bare TiN(100) surface, In atom (bonded to 3 C, and to N of the surface) of intact adsorbed InMe3, coverage 0.86 × 10¹⁴ cm⁻² / r2SCAN ΔSCF on r2SCAN+rVV10 geometries (remark: not checked against measurements) / initial-state part of the In 3d5/2 shift (relative to In bonded to 3 C in gaseous InMe3, after adding the adsorbate-free surface's work function) -0.57 eV